DFT results

AuCu₂InSn₄ (P3̄m1), (101̄0) surface plane, 11.3 Å film by r²SCAN+SOC -> work function Φ 4.2 eV
Ta₂Co₂Al (P4/mbm), (100) surface plane, 13.6 Å film by GGA-PBEsol -> surface energy 2.9 J/m2